Na on Ru's site in amorphous Ru37Ta37N26 (mean over sites) was studied in RPBE on r²SCAN geometries (remark: not checked against measurements; a learned potential made the glass; some hops differ from the host atom's; only 2 sites gave a value; sites were chosen for an easy hop of the host's atom), where its E_bind to an adjacent Ru vacancy (> 0 for attraction) equals 0.70 eV. Within optB88-vdW//rev-vdW-DF2, the reaction CHC* → CH* + C* on Ru(10-15) (remark: the same calculation in rev-vdW-DF2 missed its lab check) is found to have an energy barrier for the surface reaction from the adsorbed initial state of 1.32 eV. A C atom (in C3H9Si; bonded to 3 H and Si; one of 3 alike) of the adsorbed product of the step O-H* + SiMe3(NMe2) → O-SiMe3* + HNMe2 on α-quartz SiO2(10-10) with 7.6 vicinal silanols per nm² (coverage 0.76 per nm²) was studied in r²SCAN+rVV10 (remark: the product may have lower forms), where its bonded C–H distance equals 1.09 Å, its bonded C–Si distance equals 1.85 Å and its height z (z = 0 at the top heavy atom of the adsorbate-free surface) equals 1.8 Å. a parallel bilayer of MoS2 in AbA BcB stacking (sites lettered from the bottom, anions in capitals) was studied in HSE06-D3(BJ) on r²SCAN+rVV10 geometries (remark: not checked against measurements), where its potential step (top vacuum minus bottom vacuum) equals -49.7 mV. Within r²SCAN, a Si vacancy with added H near the interface of HfO2/SiO2 on Si0.75Ge0.25(001) strained to Si (3.1 Å into Si0.75Ge0.25 from interface 1 (top (001) face of Si0.75Ge0.25, in contact with SiO2)) (remark: one site in one model; the defect moves or rebonds away from this site; an unsure charge correction; not checked against measurements) is found to have a binding energy (positive if bound) relative to interstitial H 6.6 Å into the Si0.75Ge0.25 (Fermi level at the VBM of Si0.75Ge0.25) of -0.91 eV, a binding energy (positive if bound) relative to interstitial H 6.6 Å into the Si0.75Ge0.25 (Fermi level at mid-gap of Si0.75Ge0.25) of -1.70 eV and a binding energy (positive if bound) relative to interstitial H 6.6 Å into the Si0.75Ge0.25 (Fermi level at the CBM of Si0.75Ge0.25) of -2.82 eV. one Al atom on free-standing monolayer 1T-SnS2 with two S vacancies, one in each face and as close as they can be was studied in HSE06+rVV10 on r²SCAN+rVV10 geometries (remark: the same calculation in r2SCAN+rVV10 missed its lab check), where its maximum binding energy over all sites, relative to the free atom (positive = bound) equals 3.58 eV, its energy of the transition state for crossing the sheet, with the free atom as zero equals -1.88 eV, its energy change from an adatom on the pristine sheet to the most stable site equals -0.14 eV and its saddle-point energy for permeation through the sheet, relative to an adatom on the pristine sheet equals 1.55 eV. Within r²SCAN+rVV10, AlN(0001) having three Al–NH2 and one Al–NH3 per four top-layer Al atoms, with 1.0 Al–NH2 per nm² then converted to Al–Cl (1.00 nm² supercell) (remark: from a provisional projection; the polar slab has an unscreened field) is found to have an average ICOHP of the Cl-Al bonds for added Cl coordinated to 1 Al of -5.71 eV and a mean Cl-Al bond order (ICOBI) for added Cl bonded to 1 Al of 0.64. Al(iPr-amd)(CH3)2 adsorbed on Al/Co-terminated CoAl(110) (iPr-amd: N,N'-diisopropylacetamidinate) was studied in optB88-vdW//rev-vdW-DF2 (remark: the same calculation in rev-vdW-DF2 missed its lab check on binding energies), where its adsorption Gibbs free energy ΔG_ads(T, p) at T = 200 °C and p = 10 Pa, harmonic approximation equals 0.30 eV, its adsorption Gibbs free energy ΔG_ads(T, p) at T = 300 °C and p = 10 Pa, harmonic approximation equals 0.66 eV and its adsorption Gibbs free energy ΔG_ads(T, p) at T = 400 °C and p = 10 Pa, harmonic approximation equals 1.02 eV. AuAl2 (purple gold) [Fm-3m] (CaF2-type, under uniaxial tensile stress along [111]) was studied in RPBE (remark: the same calculation in r2SCAN missed its lab check), where its ideal tensile strength (ITS, first local maximum in true stress) equals 13.1 GPa. Within RPBE//r²SCAN+rVV10, the reaction Br* + H* → HBr(g) (recombinative desorption) at neighbouring atoms of two dimers in one row (Ge-Br and Ge-H) on otherwise H-covered Ge(001)-2×1 (2.56 nm² cell) (remark: not checked against measurements) is found to have a reaction energy to the separated products of 1.81 eV. A surface Co atom (bonded to H and 9 Co, and to C of the adsorbate; 0.1 Å above the adsorbate-free surface's top heavy atom) beside reacted Pt(MeCp)Me3 (split into C7H10Pt (on Co) and 2 × CH3 (on Co)) on pristine cobalt (0001) substrate (coverage 1.19 × 10¹⁴ cm⁻²) was studied in RPBE ΔSCF on r²SCAN+rVV10 geometries (remark: its lab check passed, but had no case like this; other products may be lower; about the mean of a spin-split line), where its Co 2p3/2 CLS relative to the substrate component equals -0.10 eV. Within r²SCAN with semicore states, a Zn atom (bonded to 4 O at 1.90 to 2.16 Å) in a-In–Ga–Zn–O with cation ratio In:Ga:Zn = 5:1:6 (undefected host, quenched structure no. 2) (remark: such values missed their lab check; a learned potential made the glass; the sign means little, as η is near 1) is found to have a C_Q (e²qQ/h) of ⁶⁷Zn of 23.9 MHz. Oxygen on a lattice site (O(C)) in C (carbon) [Fd-3m] (1 × 10²⁰ cm⁻³ defects in the -1 charge state, 1 unpaired electron each, at 300 K in the relaxation time approximation, excluding scattering by free carriers) was studied in r²SCAN + T-matrix and Boltzmann transport (remark: this method missed its lab check on dopants that give free carriers; leaves out scattering by the defect's spin or reorientation; rough, as its spin state depends on the k-points), where its phonon frequency at 50% thermal conductivity accumulation equals 5.4 THz and its cutoff phonon mean free path for 50% accumulation of κ_lat equals 1700 nm. aq. HO2⁻ oxidation of SiH2(OH)-SiH3 (Si-Si bond, Si cluster model) (3 additional explicit water molecules, 1 M etchant, stepwise oxidation) was studied in r²SCAN-D4/SMD//B3LYP-D4 (remark: this method missed its lab check; the change with temperature is unreliable), where its base-10 logarithm of the per-bond Eyring rate in s⁻¹ at 80 °C and an etchant concentration of 1 mol L⁻¹ equals 8.3. A Ga atom (bonded to 5 O; to 4 O without the defect; 3.38 Å from the defect) at interstitial H (charge -1; as H on metal; nearest metals Zn at 1.7 Å, In at 1.9 Å, Ga at 2.4 Å, Zn at 3.2 Å and In at 3.3 Å) in a-In–Ga–Zn–O with cation ratio In:Ga:Zn = 3:1:2 was studied in LAK on r²SCAN geometries (remark: such values missed their lab check; a learned potential made the glass; usually not the lowest form at this charge), where its ⁷¹Ga quadrupole coupling constant (C_Q) equals 15.2 MHz. Within r²SCAN+rVV10, P42/nmc HfO2 with 12.5 cation% Ce layered plane by plane into adjacent cation planes normal to the polar phase's c-axis (Hf28Ce4O64 supercell, zero stress) (remark: the tetragonal cell is distorted, and is tetragonal only on average) is found to have a shortest axis of the pseudocubic unit cell of 5.123 Å, an intermediate axis length of the pseudocubic unit cell of 5.136 Å and a max(apc, bpc, cpc) of 5.160 Å.